r²SCAN+rVV10 run on triclinic Pb3Mg4TiO12 (space group #1) finished: volume per atom = 11 Å^3/atom
r²SCAN run on BaNiP (space group Pnma) finished: volume per atom = 23 Å^3/atom
GGA-PBE run on monoclinic Sr2Ir2Al (space group #15) finished: volume per atom = 23 Å^3/atom
r²SCAN run on rhombohedral barium tetrahydroaluminate (space group #166) finished: volume per atom = 13 Å^3/atom
GGA-PBEsol run on rhombohedral Ac2AsTe (space group #166) finished: volume per atom = 34 Å^3/atom
r²SCAN+rVV10 run on tetragonal CsHf2TiTe2 (space group #123) finished: volume per atom = 26 Å^3/atom
r²SCAN+rVV10 run on trigonal Hf4Hg2CN2 (space group #164) finished: volume per atom = 15 Å^3/atom
r²SCAN run on hexagonal K2ThH6 (space group #189) finished: volume per atom = 16 Å^3/atom
r²SCAN run on rhombohedral Nd2BeTiO6 (space group #148) finished: volume per atom = 11 Å^3/atom
rev-vdW-DF2 run on cubic Sr4Ti3GeO12 (space group #229) finished: volume per atom = 12 Å^3/atom
r²SCAN run on CsIr2B2 (space group I4/mmm) finished: volume per atom = 21 Å^3/atom
GGA-PBE run on trigonal Ba4Cu2S3 (space group #164) finished: volume per atom = 31 Å^3/atom
r²SCAN+rVV10 run on rhombohedral MgSnCl6 (space group #148) finished: volume per atom = 23 Å^3/atom
r²SCAN run on monoclinic CuGeS2 (space group #12) finished: volume per atom = 21 Å^3/atom
r²SCAN+rVV10 run on monoclinic Tl2SnCl4F2 (space group #12) finished: volume per atom = 24 Å^3/atom
r²SCAN run on rhombohedral Zr9Pb2C8 (space group #166) finished: volume per atom = 15 Å^3/atom